Calculated properties

r2SCAN gives Cd$_{6}$Te$_{3}$S$_{2}$Se (Cm) an average electron effective mass of 0.11 m_0.
PBEsol predicts that a neutral B monovacancy (V$_{B}$) in MgB$_{2}$S$_{4}$ (I4/m) (56 atoms per supercell, pure elements as reference) (remark: doubtful) has a formation enthalpy of 3.81 eV.
PBEsol predicts that MgAl$_{2}$Se$_{4}$ (I$\bar{4}$2m) has a theoretical largest eigenvalue gap in the neighborhood of the Fermi level of 2.015 eV and a theoretical gap between the highest occupied and lowest unoccupied levels of 2.015 eV.
HSE06 predicts that the Ag$_{6}$Al (0001) surface (R$\bar{3}$) (11.6 Å thick) (remark: doubtful: it includes the strain energy of another functional's geometry) has a surface energy of 0.86 J/m^2.
HSE06 gives the (0001) surface of Ca2Pd6Si (R-3m) (15.1 Å film) a vacuum work function of 4.37 eV.
LDA predicts that Sc substituting for Zr in Al4Zr2C5 (C2/m) (1 in 6) (remark: doubtful: it includes the strain energy of another functional's geometry) has a substitution energy of 0.67 eV.
WC predicts that a neutral Os self-interstitial (Os$_{i}$) in NbOsSb (F$\bar{4}$3m) (supercell of 24 atoms) (remark: doubtful: the moment doesn't fit the electron count, so bands are partly filled on this k-mesh) has a total magnetization of the cell of 1.665 μB and a maximum site-projected spin moment of 0.159 μB.
r2SCAN+D3(BJ) predicts that Bi on the Ta site (Bi$_{Ta}$) in TaMoS$_{4}$ (R3m) (substitution level 1/4) has a density of states within about 0.4 eV of the Fermi energy of 0.187 states/eV per atom.
rev-vdW-DF2 gives La$_{2}$Pd$_{6}$Zn (P$\bar{3}$m1) a density of states within about 0.2 eV of the Fermi energy of 0.259 states/eV per atom.
LDA predicts that the Li$_{2}$ZnSi (0001) surface (P6$_{3}$/mmc) (12.2 Å thick) (remark: doubtful) has a vacuum work function of 2.15 eV.
HSE06@PBE gives Li$_{2}$HCl (R$\bar{3}$m) a theoretical smallest valence-to-conduction band gap at the same k-point of 5.098 eV.
OFR2 gives Ti$_{3}$AsN (Cmcm) a density of states within about 0.4 eV of the Fermi energy of 0.535 states/eV per atom.